First-principles data

## CHCHO on Ru(10-11)
rev-vdW-DF2 results
net Bader charge of the adsorbate: -0.75 e
ΔWF on adsorption, 0.93 nm² per adsorbate: -0.33 eV
highest unscaled harmonic adsorbate frequency ω_max: 3015 1/cm